First-principles data

According to r2SCAN meta-GGA, a Zn atom (bonded to 4 O; 1.87 Å from the defect) at an O vacancy (charge +2; the missing O was bonded to 2 Ga and 1 Zn; nearest metals Ga at 1.9 Å, Zn at 1.9 Å, Ga at 2.0 Å, Zn at 3.2 Å and Zn at 3.3 Å) in InGaZnO₄ (amorphous, quench rate = 3 K/ps) (remark: such values missed their lab check; a learned potential made the glass) has a ⁶⁷Zn quadrupolar coupling constant C_Q of 19.5 MHz and a quadrupole asymmetry parameter η of 0.81.